DFT results

PET-MAD-S 1.6 (machine-learned potential) predicts that a (100) slab of IrHf2Si2 in No. 127 (12.4 Å thick layer) has a surface energy of 2.32 J/m².
SOGGA predicts that a (110) slab of CuPt2Co2 in No. 44 (6.4 Å thick layer) (remark: doubtful: it includes the strain energy of another functional's geometry) has a surface energy of 2.07 J/m².
r2SCAN+D3(BJ)-ATM predicts that a (11-20) slab of InAg3Mg2 in No. 164 (7.0 Å thick layer) has a surface energy of 0.99 J/m².
optPBE-vdW predicts that a (110) slab of Ga2Ba3 in No. 15 (12.3 Å thick layer) (remark: doubtful: it includes the strain energy of another functional's geometry) has a surface energy of 0.44 J/m².
optB86b-vdW predicts that the (11-20) surface of CaScB4 in P6/mmm (9.5 Å film) (remark: doubtful: it includes the strain energy of another functional's geometry) has a surface energy of 2.28 J/m².
DFT-HSE06 predicts that the (110) surface of Ag9Cu in P4/mmm (4.1 Å film) (remark: doubtful: it includes the strain energy of another functional's geometry) has a surface energy of 0.90 J/m².
DFT-PBEsol gives the (11-20) surface of AgCu3Al3 in R3m (5.5 Å film) (remark: doubtful: the cells may differ in a second way, such as a distortion that only some of them made, so their differences needn't come from the stated change) a surface energy of 1.26 J/m².
PET-OMat-S+D3(BJ) (machine-learned potential) gives the (110) surface of SrCaGe in F-43m (13.0 Å film) a surface energy of 0.72 J/m².
PET-OMAD-S (machine-learned potential) gives a (11-20) slab of SnCdPb2Se4 in No. 160 (6.3 Å thick layer) a surface energy of 0.48 J/m².
PET-OMAD-S (machine-learned potential) gives a (111) slab of antifluorite SnCa2 (8.6 Å thick layer) a surface energy of 0.44 J/m².
r2SCAN+SOC gives a (10-10) slab of GaNiZr in No. 189 (17.7 Å thick layer) (remark: doubtful: it includes the strain energy of another functional's geometry) a surface energy of 2.28 J/m².
PET-MAD-S 1.6 (machine-learned potential) predicts that a (100) slab of PbClI in No. 129 (11.8 Å thick layer) has a surface energy of 0.12 J/m².
DFT-PBEsol gives a (10-10) slab of In2PdLa3Mg3 in No. 189 (13.2 Å thick layer) a surface energy of 1.06 J/m².
DFT-r2SCAN gives a (11-20) slab of Zn2CdMg2Se5 in No. 160 (6.2 Å thick layer) a surface energy of 0.46 J/m².
MACE-MPA-0 (machine-learned potential) gives a (110) slab of ZnCuNiRh in No. 216 (4.1 Å thick layer) a surface energy of 1.32 J/m².
HISS+SOC predicts that a (001) slab of SnS in No. 129 (11.5 Å thick layer) (remark: doubtful: it includes the strain energy of another functional's geometry) has a surface energy of -0.16 J/m².
DFT-r2SCAN gives the (110) surface of SrMg3La2 in P4/mmm (8.4 Å film) a surface energy of 0.73 J/m².
PET-MAD-S 1.6 (machine-learned potential) gives the (100) surface of In4AlAs2Sb3 in Imm2 (4.4 Å film) a surface energy of 0.45 J/m².
DFT-r2SCAN predicts that a (100) slab of HfTlSe2Cl in No. 11 (8.2 Å thick layer) has a surface energy of 0.15 J/m².
r2SCAN+SOC predicts that the (010) surface of GaAlSSe2 in Cc (5.7 Å film) (remark: doubtful: it includes the strain energy of another functional's geometry) has a surface energy of 0.37 J/m².
DFT-PBEsol gives a (010) slab of Ga5P2AsSb2 in No. 44 (8.1 Å thick layer) a surface energy of 0.63 J/m².
WC gives a (0001) slab of Ru in No. 166 (10.7 Å thick layer) (remark: doubtful: it includes the strain energy of another functional's geometry) a surface energy of 2.82 J/m².
DFT-HSE06 predicts that the (010) surface of Ta2SnO6 in C2/m (7.7 Å film) has a surface energy of 0.54 J/m².
DFT-PBEsol predicts that a (110) slab of Al3CuRu in No. 107 (8.8 Å thick layer) has a surface energy of 1.42 J/m².